Computed values

formula; symmetry; system; theory; result
CaPt2Zn; C2/m; neutral H interstitial, 36-atom cell; r²SCAN+SOC; density of states N(E) averaged over approximately EF ± 0.4 eV 0.330 states/eV per atom
pyrochlore Y₂Mo₂O₇; -; -; vdW-DF-C09; "density of states N(E) averaged over approximately EF ± 0.4 eV 0.769 states/eV per atom; maximum spin magnetic moment on a single atom 0.003 Bohr magnetons"
Nb₄O₅; P4₂/nmc, no. 137; point defect As_O (site 2 of 2), substitution level 1/20; DFT-r2SCAN; density of states N(E) averaged over approximately EF ± 0.4 eV 0.289 states/eV per atom
Sr₂PdGe₂; C2/m, no. 12; -; DFT-PBEsol; density of states N(E) averaged over approximately EF ± 0.4 eV 0.531 states/eV per atom